Simulation summary

the reactant-side complex (gas-phase protolysis, WO(OH)F₃ + H₂O → WO(OH)₂F₂ + HF) (singlet) was studied in ωB97X-D3(BJ), where its length of the W–F bond that is cleaved in the reaction equals 1.88 Å, its Mayer bond order for the tungsten–fluorine bond that undergoes cleavage in the reaction equals 0.96, its length of the H–O bond that is cleaved in the reaction equals 0.97 Å, its Mayer bond order for the hydrogen–oxygen bond that undergoes cleavage in the reaction equals 0.96, its W–O separation for the bond created by the reaction equals 2.44 Å and its bond order (Mayer) of the W–O bond formed on going from reactants to products equals 0.24.